[r²SCAN] TiTa4B6 (Cmmm), (151) surface: surface energy = 3.46 J/m2
[r²SCAN] BeSiP2 (I-42d): lattice thermal conductivity along a at 300 K by the Boltzmann equation in r2SCAN = 124.00 W/(m K), lattice thermal conductivity along b at 300 K by the Boltzmann equation in r2SCAN = 124.00 W/(m K), lattice thermal conductivity along c at 300 K by the Boltzmann equation in r2SCAN = 131.02 W/(m K), free path beyond which half of the heat is carried at 300 K by the Boltzmann equation in r2SCAN = 639.0 nm, mean lattice thermal conductivity with one isotope of each element at 300 K by the Boltzmann equation in r2SCAN = 128.64 W/(m K), share of the heat-carrying phonons' scattering that is by four-phonon collisions at 300 K by the Boltzmann equation in r2SCAN = 5.1 %
[Boltzmann equation in r2SCAN, with Al's mass set to 127.6] Al2MgTe4 (I-4), temperature: 300, mass of: Al, mass: 127.6: mean lattice thermal conductivity at 300 K by the Boltzmann equation in r2SCAN, with one element's mass changed = 4.42 W/(m K), lattice thermal conductivity in its best direction at 300 K by the Boltzmann equation in r2SCAN, with one element's mass changed = 5.57 W/(m K), lattice thermal conductivity in its worst direction at 300 K by the Boltzmann equation in r2SCAN, with one element's mass changed = 3.84 W/(m K), ratio of the best direction's lattice thermal conductivity to the worst's at 300 K by the Boltzmann equation in r2SCAN, with one element's mass changed = 1.45, mean lattice thermal conductivity with one isotope of each element at 300 K by the Boltzmann equation in r2SCAN, with one element's mass changed = 4.48 W/(m K), mean width of the phonons, as a share of their frequency, at 300 K by the Boltzmann equation in r2SCAN, with one element's mass changed = 0.84 %
[r2SCAN+rVV10] (101)-oriented GeS5Sc5 surface (C2/m): surface energy = 0.85 J/m2
[HSE06 with spin-orbit coupling] HgSTeZn (R3m): excess of the least direct gap over the band gap by HSE06 with spin-orbit coupling = 0.00 eV, narrowing of HSE06's band gap by spin-orbit coupling = 0.24 eV
[r²SCAN] C2NTa4 (R-3m): formation energy = -0.82 eV/atom
[HSE06, on the structure from r2SCAN+U] CaFeLaO6Ta (Pc): electronic permittivity = 4.33
[r2SCAN with independent particles and HSE06's gap, at 589 nm] SrGe(BO3)2 (R-3): birefringence at 589 nm, if that lies below the direct gap = 0.066, refractive index at 589 nm, if that lies below the direct gap = 1.72